[DFT (LDA)] Bi2S3 (bismuth sulphide), 2D form: electron affinity = 5.61 eV
[r2SCAN+rVV10] MnBi2Te4, 2D form, two layers, parallel, Te over a deeper Te: electron affinity = 3.97 eV